SrNi2TeO6 (R3), T/K = 600 by r2SCAN+U => lattice thermal conductivity (kL) 2.5 W/(m·K), lattice contribution to thermal conductivity in the isotopically pure limit 2.5 W/(m·K), lattice thermal conductivity κL for 100 nm grains 1.9 W/(m·K), lattice thermal diffusivity 0.77 mm²/s, CV 3.21 MJ/(m³ K), specific-heat-weighted anharmonic phonon linewidth in percent of frequency 5.1
manganotapiolite (manganese tantalate), T/K = 300 by r2SCAN+U => lattice thermal conductivity κL in the a direction 6.7 W/(m·K), κph ∥ b 6.7 W/(m·K), κ_lat (c axis) 5.9 W/(m·K)
LaZnAsO (R-3m), T/K = 300 by r2SCAN => lattice thermal conductivity κL in the a direction 8.2 W/(m·K), κph ∥ b 8.2 W/(m·K), κ_lat (c axis) 4.3 W/(m·K)
clinoenstatite (magnesium metasilicate), T/K = 300 by r2SCAN => lattice thermal conductivity (kL) 8.8 W/(m·K), lattice contribution to thermal conductivity in the isotopically pure limit 8.9 W/(m·K), lattice thermal conductivity κL for 100 nm grains 6.0 W/(m·K), lattice thermal diffusivity 3.4 mm²/s, CV 2.57 MJ/(m³ K), specific-heat-weighted anharmonic phonon linewidth in percent of frequency 1.1 [measured: MgSiO3 (enstatite, Pbca): thermal conductivity 4.47 W/(m K) (293 K)]